Computed values

r2SCAN ΔSCF on r2SCAN+rVV10 geometries predicts that a C atom (bonded to 3 H and C; one of 2 alike) of intact adsorbed AlMe2(OiPr) on surface of dried amorphous SiO2, with exposed Si atoms under strain and 1.4 free OH per square nanometre (adsorbate coverage of 0.69 per nm²) (remark: its lab check passed, but had no case like this; one small patch, and a learned potential made the glass; the surface is metastable, as it has a lower form; at best metastable, as a reacted form is lower) has a core-level C 1s binding energy (from the vacuum level of the adsorbate-free surface, calibrated to one measured line) of 290.89 eV.

PBEsol predicts that polar orthorhombic (Pca21) ZrO2 with Ca on 3.12% of the cation sites and compensating vacancies on 1.56% of the O sites ((111) film at +3% biaxial strain, one quasi-random Zr31CaO63 cell, uniform polarization reversal with the polar and spacer layers swapping roles) (remark: the same calculation in r2SCAN+rVV10 missed its lab check; real films switch at far lower fields) has an intrinsic coercive field from the path's steepest slope (forward) of 5.4 MV/cm and an intrinsic coercive field from the path's steepest slope (backward) of 5.2 MV/cm.

DD-PBE0 on HSE06 geometries gives interstitial Ga (Ga(i)) in beta-gallia (charge +2, spin 1/2, about Cs symmetry, nucleus: O with 4 Ga at 1.90 to 2.17 Å, 2.93 Å from the atom with the most spin) (remark: this charge is never the stable one) an isotropic ¹⁷O hyperfine coupling a of -77.7 MHz, an axial ¹⁷O hyperfine coupling b (A∥ = a + 2b) of -10.0 MHz, a quadrupole coupling eQVzz/h of ¹⁷O of -2.68 MHz and a net spin on the atom (in its Voronoi cell) of 0.069 electrons.

ωB97M-V//ωB97X-D3(BJ) gives gaseous SeH(NHMe) (name: hydrido(methylamido)selenium) a Se 4p share of the orbital emptied by vertical ionization of 89 %, a N 2p share of the orbital emptied by vertical ionization of 6 % and a root-mean-square radius of the orbital emptied by vertical ionization of 1.5 Å.